Computed values

r2SCAN gives FrPoF6 (R-3m) a net spin moment of 0.0 μB per atom.
r2SCAN+rVV10 gives K2MgPaS4 (P2/m) a net spin moment of 0.1 μB per atom.